Computed values

PET-OMat-S (machine-learned potential) gives Li4AgCuBi2 (space group R3m) a bulk modulus K of 42 GPa.

TPSS predicts that Pb3C2Ge (space group P63mc) has a theoretical energy gap of 0.00 eV.

MACE-MPA-0+D3(BJ) (machine-learned potential) gives SrLaZnNbO6 (space group F-43m) a cell volume per atom of 12.9 Å³ per atom.

BLYP gives Zr4Al2CN (space group P-3m1) a density of states within about 0.4 eV of the Fermi energy of 0.380 states/eV per atom.

MACE-MPA-0 (machine-learned potential) gives HfZr4O10 (space group R-3m) (remark: without LO-TO splitting) a maximum zone-center phonon frequency (no LO-TO splitting) of 631 cm-1.

DFT-r2SCAN predicts that a free-standing 2D crystal of GeBi2Te4 (biaxial in-plane strain ε = +1%) (remark: doubtful) has an E_vac − E_CBM of 4.82 eV.

DFT-r2SCAN predicts that Sn6PbSi3 (space group Cm) (uniaxial [100] strain of -4.5%) has an a-axis lattice constant of 21.83 Å, a lattice parameter b of 4.445 Å, a unit-cell parameter c of 6.372 Å, a mass density of 5.577 g/cm^3, an avg. NN distance r_NN of 2.569 Å and a shortest bond length from Pb to its first coordination sphere of 2.692 Å.

GFN1-xTB (tight binding) predicts that CuCl2 (space group Fm-3m) (remark: doubtful: the reference from which the result counts may be unsound) has an energy per atom referenced to the P21/c structure of 319.0 meV atom⁻¹.

PET-MAD-S 1.6 (machine-learned potential) predicts that CuAlNBr (space group I212121) (+0.8% isotropic strain within the (001) plane) has a cell volume per atom of 16.5 Å³ per atom.

DFT-PBEsol predicts that Ba2SrTi3O9 (space group Cmmm) (at p = 20 GPa) has an a-axis lattice constant of 5.432 Å, a lattice parameter b of 16.27 Å, a unit-cell parameter c of 3.837 Å, a mass density of 6.364 g/cm^3 and an avg. NN distance r_NN of 2.071 Å.

DFT-PBEsol predicts that AgAlAs2P2 (space group C2) (at p = 1.5 GPa) has an a-axis lattice constant of 10.14 Å, a lattice parameter b of 4.289 Å, a unit-cell parameter c of 7.053 Å, a mass density of 4.836 g/cm^3, an avg. NN distance r_NN of 2.361 Å and a shortest bond length from Al to its first coordination sphere of 2.390 Å.

DFT-PBE gives η-diiron carbide (ferromagnetic (001) planes stacked antiferromagnetically) (remark: doubtful: it includes the strain energy of another functional's geometry) a relative energy vs. the run started from ferromagnetic order of 107.1 meV per Fe atom.

DFT-PBEsol gives NbWV2S8 (space group Imm2) a formation enthalpy of -0.78 eV per atom.

rev-vdW-DF2 gives h-boron nitride (space group P63/mmc) a theoretical energy gap of 3.54 eV. As measured, it has a band gap of 6.0 eV (hexagonal, direct).

DFT (LDA) gives MnCoPtNi (space group Pmm2) a magnetic moment of 1.41 μ_B/atom.

DFT-PBEsol gives aluminium orthophosphate (space group I-4) (-2.25% isotropic strain within the (001) plane) an average electron effective mass of 0.55 m_0.

DFT-PBE predicts that CuAu-ordered GaAlAs2 (+1% isotropic strain within the (001) plane) has a cell volume per atom of 23.9 Å³ per atom.

HSEsol predicts that manganese monoselenide (space group R-3m) (-2% isotropic strain within the (11-20) plane) has a magnetic moment of 0.00 μ_B/atom.

LAK predicts that C11b tungsten silicide (-3% strain along the [100] axis, no transverse cell relaxation) has a density of states within about 0.2 eV of the Fermi energy of 0.071 states/eV per atom, an E_strain of 18.18 meV atom⁻¹ and a σ (uniaxial, tension positive) of -14.84 GPa.

PBE+D3(BJ) gives LuNaH2F2 (space group R3m) a cell volume per atom of 12.8 Å³ per atom.

DFT-PBEsol gives KLiNb2Se4 (space group P-3m1) (uniaxial [11-20] strain of +3%) a theoretical energy gap of 0.60 eV.

SCAN predicts that potassium metatantalate (space group Pm-3m) (-3.6% isotropic strain within the (001) plane) has an average electron effective mass of 0.40 m_0. Experimentally, unstrained KTaO3 (perovskite, Pm-3m) has an electron mass of 0.69 m_e.

PBE+D3(BJ) gives AgCuCl2 (space group P-4m2) an average electron effective mass of 0.29 m_0.

revTPSS predicts that Ag2MnSnS4 (space group I-42m) (+2% biaxial strain in the (001) plane) has a magnetic moment of 0.62 μ_B/atom.